Simulation summary

Compound  Symmetry  Method  Formation energy [eV/atom]  experiment
Hg₄Hf₅N₄  #194  r²SCAN  -1.16  -
AlSF  #131  PBEsol  -2.17  -
BaMg₁₆Zn₁₅Te₃₂  #121  r²SCAN  -0.82  -
Al₅CO₄N  #143  r²SCAN  -2.37  -
In₄Ga₂SbAs₅  #25  r²SCAN  -0.36  -
K₂MgSiS₄  #121  r2SCAN+rVV10  -1.39  -
La₂Te₂S  #36  r2SCAN+rVV10  -2.08  -
Sc₅Te₄Se₄  #13  r2SCAN+rVV10  -1.56  -
TaNi12Ge3  P4/mmm  r²SCAN  -0.27  -
MgW₂N₄  #166  r²SCAN  -0.77  -
LaTa3W2MoS12  P-1  r2SCAN+rVV10  -1.27  -
GdAg₂₄InAl₆F₄₈  #2  r2SCANh  -2.27  -
Rb₃AlO₃  #2  r²SCAN  -2.10  -
Sc₂W₃C₅  #166  r²SCAN  -0.32  -
SnSbSe₂S₂  #164  r2SCAN+rVV10  -0.34  -
Hf₃Ti₃C₂N₃  #1  r²SCAN  -1.51  -
Al₂CS  #33  r2SCAN+rVV10  -0.73  -
KNi₃Si₆  #164  r2SCAN+rVV10  -0.32  -
P₄O₆S  #14  r2SCAN+rVV10  -1.56  -
Sc₂Mg₂Zr₄Nb₂Al₉  #166  r²SCAN  -0.44  -
3R-niobium disulphide  -  r2SCAN+rVV10  -1.22  NbS2 (phase not stated): formation enthalpy = -356 kJ/mol (298.15 K)
SrZnGe  #194  r²SCAN  -0.61  -
KSc₁₂Mg₁₂B₄₂  #189  r2SCAN+rVV10  -0.54  -
Sc3Mn4Fe14In4Sn14  Cmmm  r²SCAN  -0.10  -